Compound, Symmetry, Functional, Result
tetragonal Hf3Re2Zn, "P4/mmm, tetragonal", DFT (r2SCAN), calculated band gap 0.00 eV
orthorhombic RbMgPdF6, "Imma, orthorhombic", r²SCAN shifted to the HSE06 gap, onset of direct absorption at 1 per μm 2.95 eV; calculated onset above band gap 0.01 eV; onset of direct absorption at 10 per μm 3.30 eV; direct absorption at 589 nm 0.00 per μm; efficiency of an ideal solar cell 0.5 μm thick by direct absorption 2.8 %
Hf3Ni12Sn, P4/mmm, DFT (r2SCAN), mean Bader basin volume (Hf) 11.9 Å³; mean Bader basin volume (Ni) 12.5 Å³; mean Bader basin volume (Sn) 14.9 Å³
hexagonal Ti3SnB, "P6_3/mmc, hexagonal", DFT (r2SCAN), bulk modulus 128 GPa